## VCuPd₂ (P4/mmm, #123)
r2SCAN+SOC results
remark: doubtful: the cell and its end members may not have kept one structure
alloy formation enthalpy from the P4/mmm parent compounds VCu₃ and VPd₃: -67.17 meV per atom